compound, space group, case, functional, remark, result
4H-SiC, P63mc, "B on C's site next to a vacancy of Si, on the hexagonal site of Si and the quasi-cubic site of C, net spin 1 μB at charge 0 and 2 μB at charge -1, in a metastable form at charge 0", HISS, the same atoms are lower as another defect; may be a broken-symmetry spin state; such values missed their lab check, "relaxation energy in charge state 0, from the equilibrium geometry of charge state -1 0.31 eV; Huang-Rhys parameter for charge state 0, from the relaxed geometry of charge state -1 5.4; effective phonon energy ħΩ in charge state 0, along the 0/-1 configuration coordinate 47 meV; relaxation energy in charge state -1, from the equilibrium geometry of charge state 0 0.30 eV; Huang-Rhys parameter for charge state -1, from the relaxed geometry of charge state 0 5.4; effective phonon energy ħΩ in charge state -1, along the 0/-1 configuration coordinate 45 meV"
elemental silicon, -, "complex of a substitutional nitrogen dopant and carbon at an interstitial site, μ_tot(q = +1) = 0 μB, μ_tot(q = 0) = 1 μB", DFT (r2SCAN), such values missed their lab check, "relaxation energy in charge state +1, from the equilibrium geometry of charge state 0 0.21 eV; Huang-Rhys parameter for charge state +1, from the relaxed geometry of charge state 0 8.6; effective phonon energy ħΩ in charge state +1, along the +1/0 configuration coordinate 24 meV; relaxation energy in charge state 0, from the equilibrium geometry of charge state +1 0.16 eV; Huang-Rhys parameter for charge state 0, from the relaxed geometry of charge state +1 5.3; effective phonon energy ħΩ in charge state 0, along the +1/0 configuration coordinate 29 meV"
α-aluminium oxide, "R-3c, rhombohedral", "complex of substitutional fluorine on the oxygen site and hydrogen at an interstitial site, total magnetic moment 1 μB for q = -1 and 0 μB for q = -2, metastable configuration at q = -1", DFT (r2SCAN), one charge is never the lowest (negative U); it has rearranged away from the named sites; from an extrapolated curve; such values missed their lab check, "relaxation energy in charge state -2, from the equilibrium geometry of charge state -1 1.94 eV; Huang-Rhys parameter for charge state -2, from the relaxed geometry of charge state -1 40"
zinc-blende GaAs, F-43m, "N on As's site next to a vacancy of As, net spin 0 μB at charge +3 and 1 μB at charge +2", DD-r2SCAN, one charge is never the lowest (negative U); such values missed their lab check, "relaxation energy in charge state +3, from the equilibrium geometry of charge state +2 0.45 eV; Huang-Rhys parameter for charge state +3, from the relaxed geometry of charge state +2 35; effective phonon energy ħΩ in charge state +3, along the +3/+2 configuration coordinate 13 meV; relaxation energy in charge state +2, from the equilibrium geometry of charge state +3 0.33 eV; Huang-Rhys parameter for charge state +2, from the relaxed geometry of charge state +3 28; effective phonon energy ħΩ in charge state +2, along the +3/+2 configuration coordinate 11 meV"
monoclinic zirconium oxide, "P2_1/c, monoclinic", "substitutional silver on the zirconium site, μ_tot(q = -1) = 0 μB, μ_tot(q = -2) = 1 μB", DFT (r2SCAN), such values missed their lab check, "relaxation energy in charge state -1, from the equilibrium geometry of charge state -2 0.96 eV; Huang-Rhys parameter for charge state -1, from the relaxed geometry of charge state -2 27; effective phonon energy ħΩ in charge state -1, along the -1/-2 configuration coordinate 29 meV; relaxation energy in charge state -2, from the equilibrium geometry of charge state -1 1.06 eV; Huang-Rhys parameter for charge state -2, from the relaxed geometry of charge state -1 33; effective phonon energy ħΩ in charge state -2, along the -1/-2 configuration coordinate 27 meV"